{"formula": "rhombohedral LiRhTe2", "sg": "R-3m", "xc": "r2SCAN meta-GGA", "shear modulus of elasticity [GPa]": 22, "Young's modulus E [GPa]": 56}
{"formula": "monoclinic Ca14Ti13H4O38", "sg": "Pm", "xc": "r²SCAN+U", "calculated band gap [eV]": 2.46}
{"formula": "triclinic Mg4Fe8(SO4)7(SeO4)F8", "sg": "P1", "xc": "r²SCAN+U", "E_form [eV per atom]": -1.98}
{"formula": "rhombohedral CdSiTe3", "sg": "R-3", "xc": "r²SCAN+rVV10", "E_form [eV per atom]": -0.16}
{"formula": "tetragonal KInSb2", "sg": "P4_2/mnm", "xc": "HSE06 hybrid DFT", "calculated band gap [eV]": 0.86}
{"formula": "tetragonal CsHfTa16Bi2", "sg": "P4mm", "xc": "r²SCAN+rVV10", "E_form [eV per atom]": -0.02}
{"formula": "orthorhombic iron sesquioxide (100) surface", "sg": "Pbcn", "experimental value": "Fe2O3 (haematite, R-3c): mean surface energy 1.357 J/m² (surface free energy in vacuo)", "xc": "r2SCAN meta-GGA", "specific surface energy [J/m2]": 0.97}
{"formula": "Sc4Hf3TaN8", "sg": "R-3m", "xc": "r2SCAN meta-GGA", "E_form [eV per atom]": -2.01}
{"formula": "orthorhombic Ta7MoN8", "sg": "Imm2", "xc": "r2SCAN meta-GGA", "shear modulus of elasticity [GPa]": 253, "Young's modulus E [GPa]": 616}
{"formula": "monoclinic Cu16Mg8GeSi8Se23S8", "sg": "Cm", "xc": "r²SCANh", "E_form [eV per atom]": -0.69}
{"formula": "KSnAs", "sg": "P-3m1", "xc": "r²SCAN+rVV10", "density [g/cm3]": 4.15, "energy relative to competing phases [meV atom⁻¹]": 21, "E_coh per atom [eV per atom]": 2.97}
{"formula": "trigonal Co5Ge (0001) surface", "sg": "P-3m1", "xc": "r2SCAN meta-GGA", "specific surface energy [J/m2]": 1.92}
{"formula": "sodalite-type C4A3", "xc": "r2SCAN meta-GGA", "E_form [eV per atom]": -3.28}
{"formula": "rhombohedral AlVO3", "sg": "R-3", "xc": "r²SCAN+U", "Gibbs free energy of OH adsorption [eV]": -0.19, "overpotential for the oxygen evolution reaction (OER) [V]": 1.59, "free energy change from *OH to *O [eV]": 0.23}
{"formula": "monoclinic LuFe2O5", "sg": "P2_1/c", "xc": "r²SCAN+U", "net magnetic moment μ [Bohr magnetons per atom]": 0.00}
{"formula": "monoclinic MgZn3TeS3", "sg": "Cm", "xc": "HSE06 hybrid DFT", "calculated band gap [eV]": 2.89}
{"formula": "trigonal HfMnAs2 (01-12) surface", "sg": "P-3m1", "xc": "r2SCAN meta-GGA", "specific surface energy [J/m2]": 1.00}
{"formula": "hexagonal Ti2Nb2C3As", "sg": "P6_3/mmc", "xc": "DFT (PBEsol)", "E_form [eV per atom]": -0.79}
{"formula": "hexagonal CaV17B36", "sg": "P6/mmm", "xc": "r2SCAN meta-GGA", "volume per atom [Å³/atom]": 7.9}
{"formula": "orthorhombic Rb2SnBr4", "sg": "Cmmm", "xc": "r²SCAN+rVV10", "E_form [eV per atom]": -1.47}
{"formula": "hexagonal CsLiB2C14", "sg": "P-6m2", "xc": "r2SCAN meta-GGA", "density [g/cm3]": 2.52, "E_coh per atom [eV per atom]": 6.85}
{"formula": "orthorhombic RaGeSi5N8", "sg": "Pmn2_1", "xc": "HSE06 hybrid DFT", "volume per atom [Å³/atom]": 12.4}
{"formula": "monoclinic CuRu2Cl6", "sg": "Cm", "xc": "r2SCAN meta-GGA", "bulk modulus B0 [GPa]": 42}
{"formula": "orthorhombic SrY3Ge4", "sg": "Pmmn", "xc": "r2SCAN meta-GGA", "E_form [eV per atom]": -0.89}